Computed values

At the DFT (r2SCAN) level, a Zn atom (with a share of the trapped electrons; neighbours O at 1.91 and 1.97 Å; nearest metal Ga at 2.41 Å; 2.61 Å from the defect) at interstitial H (charge -1; as a hydroxyl; nearest metals Zn at 2.4 Å, Ga at 2.5 Å, Ga at 2.6 Å, Zn at 2.6 Å and Ga at 2.9 Å) in amorphous gallium zinc oxide with an atomic Ga:Zn ratio of 1:1 (remark: such values missed their lab check; a learned potential made the glass; metals trap two of the electrons) shows a ⁶⁷Zn quadrupole coupling constant (C_Q) of 44.4 MHz and a η (EFG) of 0.39.

According to LAK on r²SCAN geometries, a Zn atom (bonded to 4 O; 3.97 Å from the defect) at interstitial H (charge -1; as a hydroxyl; nearest metals Ga at 2.5 Å, Zn at 2.5 Å, Zn at 2.5 Å, Ga at 3.0 Å and Ga at 3.0 Å) in amorphous gallium zinc oxide with an atomic Ga:Zn ratio of 2:1 (remark: such values missed their lab check; a learned potential made the glass; metals trap two of the electrons; includes a lasting rearrangement of the glass) has a ⁶⁷Zn quadrupole coupling constant (C_Q) of -21.4 MHz.

According to LAK on r²SCAN geometries, a Zn atom (bonded to 4 O; 3.14 Å from the defect) at interstitial H (charge -1; as H on metal; nearest metals In at 1.7 Å, Ga at 1.8 Å, Ga at 2.5 Å, Zn at 3.1 Å and Ga at 3.4 Å) in a-InGaZnO (In:Ga:Zn = 1:2:1) (remark: such values missed their lab check; a learned potential made the glass; usually not the lowest form at this charge; includes a lasting rearrangement of the glass; the sign means little, as η is near 1) has a ⁶⁷Zn quadrupole coupling constant (C_Q) of 13.7 MHz.

According to DFT (r2SCAN), a Zn atom (bonded to 4 O and 1 H; to 4 O without the defect; 2.16 Å from the defect) at interstitial H (charge -1; as H on metal; nearest metals Zn at 1.6 Å, Zn at 1.8 Å, Zn at 2.2 Å, Zn at 3.3 Å and Zn at 3.3 Å) in amorphous indium zinc oxide with an atomic In:Zn ratio of 1:5 (remark: such values missed their lab check; a learned potential made the glass; usually not the lowest form at this charge; includes a lasting rearrangement of the glass) has a ⁶⁷Zn quadrupole coupling constant (C_Q) of 23.5 MHz and a η (EFG) of 0.83.

At the HSE06 on r²SCAN geometries level, a Zn atom (bonded to 4 O; 3.52 Å from the defect) at an O vacancy (charge 0; the missing O was bonded to 1 In and 2 Zn; nearest metals Zn at 1.4 Å, Zn at 1.7 Å, In at 1.9 Å, Zn at 3.4 Å and Zn at 3.5 Å) in amorphous indium zinc oxide with an atomic In:Zn ratio of 1:1 (remark: such values missed their lab check; a learned potential made the glass) shows a ⁶⁷Zn quadrupole coupling constant (C_Q) of 24.7 MHz.

According to r²SCAN with semicore states, a Zn atom (bonded to 4 O at 1.93 to 2.00 Å) in amorphous In-Ga-Zn oxide (In:Ga:Zn = 1:4:1) (defect-free, quenched sample 4) (remark: such values missed their lab check; a learned potential made the glass) has a ⁶⁷Zn quadrupole coupling constant (C_Q) of -19.9 MHz.

According to r²SCAN with semicore states, a Zn atom (bonded to 5 O at 1.95 to 2.25 Å) in a-InGaZnO (In:Ga:Zn = 2:1:3) (melt-quench model no. 4, without defects) (remark: such values missed their lab check; a learned potential made the glass) has a ⁶⁷Zn quadrupole coupling constant (C_Q) of 28.6 MHz.

According to HSE06 on r²SCAN geometries, a Zn atom (bonded to 3 O and 1 H; to 4 O without the defect; 1.72 Å from the defect) at an O vacancy holding one H (charge +1; as H on metal; the missing O was bonded to 1 Ga and 3 Zn; nearest metals Ga at 1.7 Å, Zn at 2.0 Å, Zn at 2.3 Å, Zn at 2.4 Å and Zn at 3.4 Å) in amorphous gallium zinc oxide with an atomic Ga:Zn ratio of 1:5 (remark: such values missed their lab check; a learned potential made the glass) has a ⁶⁷Zn quadrupole coupling constant (C_Q) of -18.1 MHz.

According to DFT (r2SCAN), a Zn atom (bonded to 5 O; to 4 O without the defect; 3.95 Å from the defect) at interstitial H (charge -1; as H on metal; nearest metals Zn at 1.6 Å, Zn at 1.8 Å, Zn at 2.7 Å, Zn at 3.0 Å and Ga at 3.1 Å) in a-InGaZnO (In:Ga:Zn = 1:1:4) (remark: such values missed their lab check; a learned potential made the glass; usually not the lowest form at this charge) has a ⁶⁷Zn quadrupole coupling constant (C_Q) of 16.2 MHz and a η (EFG) of 0.54.

At the LAK on r²SCAN geometries level, a Zn atom (bonded to 4 O; 3.26 Å from the defect) at interstitial H (charge -1; as H on metal; nearest metals Zn at 1.7 Å, Zn at 1.7 Å, Zn at 3.1 Å, Zn at 3.1 Å and Zn at 3.3 Å) in a-InGaZnO (In:Ga:Zn = 1:3:6) (remark: such values missed their lab check; a learned potential made the glass; usually not the lowest form at this charge) shows a ⁶⁷Zn quadrupole coupling constant (C_Q) of 17.0 MHz.

At the HSE06 on r²SCAN geometries level, a Zn atom (bonded to 4 O; 3.84 Å from the defect) at an O vacancy holding one H (charge -1; as H on metal; the missing O was bonded to 1 In, 1 Ga and 2 Zn; nearest metals In at 2.0 Å, Zn at 2.0 Å, Zn at 2.1 Å, Ga at 2.2 Å and Zn at 3.4 Å) in a-InGaZnO (In:Ga:Zn = 1:1:2) (remark: such values missed their lab check; a learned potential made the glass; metals trap two of the electrons, and in HSE06 such forms are almost never as stable as charge +1) shows a ⁶⁷Zn quadrupole coupling constant (C_Q) of 25.3 MHz.

According to LAK on r²SCAN geometries, a Zn atom (bonded to 4 O; 2.84 Å from the defect) at an O vacancy holding one H (charge +1; as H on metal; the missing O was bonded to 1 In, 2 Ga and 1 Zn; nearest metals Ga at 1.8 Å, Zn at 2.2 Å, In at 2.4 Å, Ga at 3.1 Å and Zn at 3.5 Å) in amorphous In-Ga-Zn oxide (In:Ga:Zn = 2:3:1) (remark: such values missed their lab check; a learned potential made the glass; includes a lasting rearrangement of the glass) has a ⁶⁷Zn quadrupole coupling constant (C_Q) of -22.7 MHz.

According to LAK on r²SCAN geometries, a Zn atom (bonded to 5 O; 2.79 Å from the defect) at interstitial H (charge -1; as a hydroxyl; nearest metals In at 2.4 Å, In at 2.7 Å, In at 2.7 Å, In at 2.8 Å and Zn at 2.8 Å) in amorphous In-Zn oxide (In:Zn = 2:1) (remark: such values missed their lab check; a learned potential made the glass; the structure isn't a minimum in HSE06; it may ionize in a larger cell; metals trap two of the electrons, and in HSE06 such forms are almost never as stable as charge +1) has a ⁶⁷Zn quadrupole coupling constant (C_Q) of 12.8 MHz.

According to HSE06 on r²SCAN geometries, a Zn atom (with a share of the trapped electrons; neighbours O at 1.96, 2.07 and 2.07 Å; nearest metal Zn at 2.75 Å; 1.81 Å from the defect) at an O vacancy with one H 3.3 Å away (charge -1; as H on metal; the missing O was bonded to 2 In and 2 Zn; the metals nearest to the vacant site are In at 1.6 Å, Zn at 1.8 Å, Zn at 2.0 Å, Zn at 2.3 Å and Zn at 3.6 Å) in a-InGaZnO (In:Ga:Zn = 5:1:6) (remark: such values missed their lab check; a learned potential made the glass; it may ionize in a larger cell; metals trap two of the electrons, and in HSE06 such forms are almost never as stable as charge +1) has a ⁶⁷Zn quadrupole coupling constant (C_Q) of -16.2 MHz and a η (EFG) of 0.56.

At the DFT (r2SCAN) level, a Zn atom (with a share of the trapped electrons; neighbours O at 1.90, 2.10 and 2.15 Å; nearest metal Zn at 2.37 Å; 1.97 Å from the defect) at an O vacancy holding one H (charge -1; as H on metal; the missing O was bonded to 4 Zn; nearest metals Zn at 1.8 Å, Zn at 1.8 Å, Zn at 2.0 Å, Zn at 2.2 Å and Ga at 3.1 Å) in amorphous gallium zinc oxide with an atomic Ga:Zn ratio of 1:2 (remark: such values missed their lab check; a learned potential made the glass; it may ionize in a larger cell; metals trap two of the electrons, and in HSE06 such forms are almost never as stable as charge +1) shows a ⁶⁷Zn quadrupole coupling constant (C_Q) of -30.6 MHz and a η (EFG) of 0.33.

At the DFT (r2SCAN) level, a Zn atom (bonded to 4 O; to 5 O without the defect; 2.44 Å from the defect) at an O vacancy (charge 0; the missing O was bonded to 2 In and 2 Zn; nearest metals In at 1.7 Å, Zn at 2.1 Å, Zn at 2.4 Å, In at 2.6 Å and Zn at 3.2 Å) in amorphous indium zinc oxide with an atomic In:Zn ratio of 1:2 (remark: such values missed their lab check; a learned potential made the glass; it may ionize in a larger cell) shows a ⁶⁷Zn quadrupole coupling constant (C_Q) of 23.8 MHz and a η (EFG) of 0.35.